Compound & Case & Theory & Remark & Intersite spread in the chemical shift of the In 3d photoelectron binding energy (1σ, restricted to the 28 sites where that atom is In) [eV] \\
\hline
amorphous In-Ga-Zn oxide (In:Ga:Zn = 3:1:2) & metal with a share of the trapped electrons at interstitial H (charge -1; with two electrons trapped on metals) & LAK ΔSCF on r²SCAN geometries & not checked against measurements; a learned potential made the glass; most sites may ionize in a larger cell; some sites aren't minima in HSE06; some sites include a lasting rearrangement of the glass; most sites are probably less stable than at charge +1 & 0.32 \\